r2SCAN+rVV10 run on wurtzite AlN with Mg on 25% of the cation sites and Si on 25% of the cation sites, stress-free, one quasi-random Al24Mg12Si12N48 cell, uniform polarization reversal through the layered hexagonal structure finished: average displacement of the anions with respect to the cations = 1.171 Å, average effective charge carried by an anion during switching = -2.99 e
r2SCAN+rVV10 run on NEtMe2 adsorbed on α-cristobalite SiO2(101) with 4.9 single silanols per nm², coverage 0.61 per nm², intact finished: shortest O-H···N hydrogen bond length, from surface H to acceptor N = 1.52 Å, maximum change in C–N bond length upon adsorption = 0.015 Å
HSE06-D3(BJ)//r2SCAN+rVV10 run on non-crystalline Al2O3 with 7.2 surface OH groups per square nanometer, full inhibitor layer of 1,2,4-triazole (bound by triazole + OH* → C2H2N3* + H2O), 1.11 nm² cell, 2.7 molecules per nm² (remark: r2SCAN+rVV10 missed its lab check on layers' densities and losses; another form might fill its gaps; one patch of a glass that a learned potential made; sensitive to the site; some protons have moved; the slab has a lower form) finished: average energy change of the reaction per molecule = -0.57 eV, reaction energy of putting back the most weakly held molecule = -0.43 eV
harmonic transition-state theory on RPBE//rev-vdW-DF2 run on reaction chain-C6* → CCCCC* + C* on Si-terminated tetragonal MoSi2(112), chain-C6: a chain of bare carbon atoms (remark: the surface itself rearranges; only an estimate, as no saddle converged) finished: log10 k_fwd (s⁻¹) at 200 °C = -6.4, log10 k_fwd (s⁻¹) at 300 °C = -2.9, log10 k_fwd (s⁻¹) at 400 °C = -0.4, 300 °C reverse rate constant per site at unit coverages, log10(k/s⁻¹) = 3.8
PBEsol (partly with r2SCAN force constants) + T-matrix run on wurtzite aluminum nitride in P6_3mc, Ti-on-Al substitution, neutral, 1 unpaired electron (remark: not checked against measurements; leaves out scattering by the defect's spin or reorientation; the force constants are rough; sensitive to a small gap between the defect's levels) finished: resonance frequency for phonon scattering = 3.4 THz
r2SCAN + transition-state theory run on V_O defect in amorphous In-Ga oxide, In/Ga = 2/1, mean over samples (remark: a learned potential made the glass; not checked against measurements) finished: lg(D / cm² s⁻¹) at 100 °C, Fermi level at E_C, with trapping at charge 0 = -18.1, lg(D / cm² s⁻¹) at 200 °C, Fermi level at E_C, with trapping at charge 0 = -14.5, lg(D / cm² s⁻¹) at 300 °C, Fermi level at E_C, with trapping at charge 0 = -12.2, lg(D / cm² s⁻¹) at 400 °C, Fermi level at E_C, with trapping at charge 0 = -10.6
rev-vdW-DF2 run on surface decomposition of AlH2F* to AlHF* + H* on the Al termination of Al3Ta(110) (remark: this method puts whole depositions too far uphill) finished: Δ_rE for separately adsorbed species = 0.66 eV
GGA-PBEsol run on the CsCl-type NiAl(110) / CsCl-type RuAl(110) junction, listed from the bottom up, strained by up to 2.1%, close-packed rows parallel (remark: the same calculation in r2SCAN missed its lab check; an idealized interface) finished: work of adhesion of RuAl on NiAl = 4.59 J/m^2
PBE0-D3(BJ)//ωB97X-D3(BJ) run on gaseous GaH2(OtBu), name: (tert-butoxo)dihydridogallium (remark: not checked against measurements) finished: vertical ionization potential = 9.60 eV, adiabatic ionisation energy = 8.79 eV, adiabatic electron affinity EA_ad = 0.29 eV, vertical detachment energy (VDE) of the anion = 1.17 eV
r2SCAN-D4//PBE0-D3(BJ) run on gas-phase reaction CoI(CO)4 → CoI(CO)3 + CO (remark: this method missed its lab check; a ground state's spin is unsure) finished: ΔH_diss(298 K) of the bond = 91.9 kJ/mol
PBE0-D3(BJ)//ωB97X-D3(BJ) run on gas-phase dissociative ionization e⁻ + Ga(O)Me → GaO + CH3⁺ + 2 e⁻ (remark: not checked against measurements) finished: thermochemical threshold E_th(0 K) = 12.82 eV
B2GP-PLYP-D3(BJ)//ωB97X-D3(BJ) run on gas-phase EI fragmentation pathway CrO2Cl2 + e⁻ → CrOCl2 + O⁺ + 2e⁻ (remark: not checked against measurements; the double hybrid and the other functionals disagree; spin-contaminated) finished: thermochemical threshold E_th(0 K) = 19.63 eV
r2SCAN+rVV10 run on a free-standing (100) film of 6 cation layers cut from antipolar orthorhombic (Pbca) HfO2, indexed on a 10.0 × 5.2 × 5.0 Å cell, with 1 × (O replaced by 2 F) on each face per 26 Å² cell (remark: not checked against measurements) finished: mean bond distance for surface fluorine with 1 nearest-neighbour cation = 1.91 Å, mean q_Bader of surface F bound to 1 cation = -0.69 e, mean surface M–(μ_2-F) bond distance = 2.09 Å, mean Bader charge q_B of μ_2-F at the surface = -0.74 e, mean surface M–(μ_2-O) bond distance = 1.96 Å, mean Bader charge q_B of μ_2-O at the surface = -1.20 e
B2GP-PLYP-D3(BJ)//ωB97X-D3(BJ) run on gas-phase dissociative electron attachment e⁻ + S(OMe)2 → S(OMe) + OCH3⁻ (remark: not checked against measurements) finished: thermochemical threshold E_th(0 K) = 1.16 eV
PBEsol ΔSCF on HSE06 geometries run on amorphous SiO2 on amorphous InGaZnO4, O atom (bonded to 1 Ga at 1.83 Å and 3 Zn at 2.02 to 2.27 Å; 6.9 Å into the amorphous InGaZnO4 from the interface) in a stack (remark: atoms' shifts narrowly missed their lab check; one small model of the interface) finished: ΔBE(O 1s) vs. the amorphous InGaZnO4 interior mean = 0.17 eV, initial-state O 1s CLS (vs. a-InGaZnO4 interior average) = 0.15 eV, final-state term of ΔE_B(O 1s) relative to the mean line inside the a-InGaZnO4 = 0.02 eV
HSE06 on r2SCAN geometries run on amorphous ternary oxide containing gallium and zinc in a mole ratio of 1 to 1, Zn atom (bonded to 4 O; 3.72 Å from the defect) at an O vacancy holding two H (charge 0; as two H on metals; the missing O was bonded to 2 Ga and 2 Zn; nearest metals Ga at 1.9 Å, Zn at 2.3 Å, Zn at 2.7 Å, Zn at 3.0 Å and Ga at 3.0 Å) (remark: such values missed their lab check; a learned potential made the glass) finished: electric quadrupole interaction constant C_Q(⁶⁷Zn) = -13.6 MHz
DD-r2SCAN run on periclase (magnesia), Hg-on-Mg substitution, in its lowest form at each charge (remark: the supercell may bias an open shell's anisotropy; not checked against measurements) finished: min. slope of formation energy vs. (001) biaxial tensile strain across orientational variants of the defect, q = +1, E_F = VBM = -205 meV/%, upper bound over defect orientations of the formation energy change per unit tensile biaxial strain in the (001) plane, charge +1, Fermi level at VBM = -80 meV/%, dE_f/dε for uniaxial stress ∥ [110] (ε > 0 in tension, q = +1, E_F = E_VBM, min. over orientations) = -96 meV/%, max ∂E_form/∂ε for [110] uniaxial stress, tension positive, maximum taken over orientations, charge state q = +1, ε_F = VBM = -38 meV/%
RPBE//rev-vdW-DF2 run on reaction Rh(acac)3(g) + 9 O2(g) → Rh(s) + 9 CO2(g) + 6 CO(g) + 21/2 H2(g), acac: acetylacetonate (remark: this method missed its lab check, putting depositions too far uphill) finished: E_elec(products) − E_elec(reactants) = -27.67 eV, Gibbs free energy of reaction at 200 °C and 1 bar partial pressure of each gas = -39.77 eV, Gibbs free energy of reaction at 300 °C and 1 bar partial pressure of each gas = -41.83 eV, Gibbs free energy of reaction at 400 °C and 1 bar partial pressure of each gas = -43.90 eV
r2SCAN+rVV10 run on hydroxylated β-Ga2O3(010), with 5.8 terminal OH and 5.8 bridging OH per nm², reaction O-H* + ZrCl4 → O-ZrCl3* + HCl (first ligand exchange), 1.37 nm² cell (remark: other bonds change too) finished: net charge of the reacting O atom from Bader analysis of the transition state = -1.26 e, net charge of the reacting H atom from Bader analysis of the transition state = 0.43 e, net charge of the reacting Zr atom from Bader analysis of the transition state = 2.55 e, net charge of the reacting Cl atom from Bader analysis of the transition state = -0.48 e
r2SCAN+rVV10 run on polar orthorhombic (Pca21) ZrO2 with Ge on 3.12% of the cation sites and uncompensated vacancies on 1.56% of the O sites, stress-free, one quasi-random Zr31GeO63 cell (remark: not checked against measurements) finished: VRH bulk modulus = 194 GPa, G_VRH = 102 GPa
RPBE//rev-vdW-DF2 run on reaction Ni(CH2CHCH2)(Cp)* → Ni(Cp)* + CH2CHCH2* on Ni/Si-terminated NiSi(111) finished: forward activation barrier from the adsorbed reactant = 0.43 eV, E_TS relative to the gas-phase reactant = -0.14 eV
PBE0-D3(BJ)/SMD//B3LYP-D4 with no outer waters run on aqueous equilibrium [Ce(H2O)9]⁴⁺ + C2O4²⁻ ⇌ [Ce(C2O4)(H2O)6]²⁺ + 3 H2O, ligand, in any protonation state: oxalate (remark: the same calculation in ωB97M-V/SMD missed its lab check; the method's mean absolute error on like measurements is 8.8 log units) finished: log10 of the association constant at 25 °C = 29.1
ωB97M-V//ωB97X-D3(BJ) run on gas-phase dissociative electron attachment e⁻ + Si(O)Me → SiO⁻ + CH3 (remark: not checked against measurements) finished: thermochemical threshold E_th(0 K) = 0.86 eV
ωB97M-V//ωB97X-D3(BJ) run on gaseous Ta(NEt2)2, name: bis(diethylamido)tantalum finished: Ta(6s) character of the hole left by vertical ionisation = 53 %, Ta(5d) character of the hole left by vertical ionisation = 40 %, root-mean-square (RMS) radius of the orbital from which the electron is removed in vertical ionization = 1.9 Å
ωB97M-V/C-PCM//B3LYP-D4 run on aqueous cleavage of the Si-Si bond of Si(NH2)3-SiH3 (a cluster model of silicon-rich nitride) by HF, 3 further explicit waters, etchant at 1 mol/L, an alternative to the lowest path found, associative path (remark: this method missed its lab check) finished: Gibbs free energy barrier at 25 °C (largest rise from the reactants or any preceding minimum) = 82.9 kJ/mol
rev-vdW-DF2 run on an adlayer of OH on Si-terminated NiSi2(111), 1.15 nm² cell (remark: not checked against measurements) finished: E_f per adsorbate at 0.9 nm⁻² (average, referenced to H2O(g) and H2(g)) = -1.13 eV, E_f per adsorbate at 3.5 nm⁻² (average, referenced to H2O(g) and H2(g)) = -1.13 eV, E_f per adsorbate at 5.2 nm⁻² (average, referenced to H2O(g) and H2(g)) = -1.08 eV, E_f per adsorbate at 7.8 nm⁻² (average, referenced to H2O(g) and H2(g)) = -1.04 eV
r²SCAN run on 4H-silicon carbide, pair made of a Cl-on-C substitution and a H interstitial defect, 4H polytype, charge +2, Cs symmetry, local vibrational mode: the 2nd highest of 3, a bend or wag of H across its bond to Si (remark: the structure may be metastable in r2SCAN) finished: harm. freq. = 1401 1/cm, harmonic frequency with the defect's H replaced by D = 1038 1/cm
DD-PBE0 on HSE06 geometries run on ordered Hf0.5Zr0.5O2 in Pc, pair made of a F-on-O substitution and an O vacancy, polar orthorhombic phase, Hf and Zr in alternate (001) planes, charge 0, spin 1/2, on the O site with 2 Hf and 1 Zr at a mean 2.11 Å and the O site with 2 Hf and 2 Zr at a mean 2.19 Å, about C1 symmetry, nucleus: Hf with 6 O at 2.07 to 2.38 Å, 3.27 Å from the atom with the most spin (remark: hardly checked against measurements for such a metal; the orbital term is left out, and may be large; the isotropic part lacks core polarization) finished: ¹⁷⁷Hf Fermi contact hyperfine interaction = -3.92 MHz, dipolar ¹⁷⁷Hf hyperfine coupling constant T (A∥ = a_iso + 2T) = 3.61 MHz
RPBE run on LaPd2Si2 in I4/mmm (remark: not checked against measurements) finished: square of the intraband plasma energy along the a axis = 18.4 eV², squared Drude plasma frequency (ħω_p)² along c = 37.0 eV²
scalar-relativistic ωB97M-V run on an isolated pair of neutral As and Zr atoms, lowest electronic state found, relative to the separate atoms (remark: not checked against measurements) finished: E_int at R = 0.7 Å = 631.6 eV, E_int at R = 0.8 Å = 383.6 eV, E_int at R = 0.9 Å = 244.8 eV, E_int at R = 1 Å = 159.9 eV, E_int at R = 1.1 Å = 105.1 eV, E_int at R = 1.2 Å = 68.71 eV
r²SCAN run on amorphous InGaZnO4 of low density (5.24 g/cm³), Zn atom (bonded to 4 O; 3.52 Å from the defect) at an O vacancy holding one H (charge +1; as H on metal; the missing O was bonded to 1 In, 2 Ga and 1 Zn; nearest metals Ga at 2.0 Å, Ga at 2.0 Å, Zn at 2.1 Å, In at 2.4 Å and Zn at 3.7 Å) (remark: not checked against measurements; a learned potential made the glass; the structure isn't a minimum in HSE06; without the cell's charged background, about 0.2 eV higher per unit of positive charge; with the core hole its sign may differ) finished: initial-state Zn 1s binding energy relative to the average for zinc in the defect-free film = 0.00 eV, initial-state ΔBE(Zn 1s) vs. the same atom without the defect = 0.17 eV
binary-encounter-Bethe (BEB) theory on Hartree-Fock orbitals with an ωB97M-V threshold run on gaseous SiCl2(OMe), name: dichloro(methoxo)silicon (remark: not checked against measurements) finished: total electron ionization cross section at 70 eV = 12.7 Å², total electron ionization cross section at 100 eV = 12.4 Å², total electron ionization cross section at 200 eV = 9.82 Å², total electron ionization cross section at 500 eV = 5.74 Å², total electron ionization cross section at 1000 eV = 3.47 Å²